Formula, Space group, Functional, Compression modulus [GPa]
Ag2AuSbTe4, I-42m, PET-OMAD-S (machine-learned potential), 49
Sn2GeS3Se3, P3m1, rVV10, 36
In2Al3As4P, R3m, DFT-PBEsol, 67
InSnSb, P6_3mc, DFT-HSE06, 37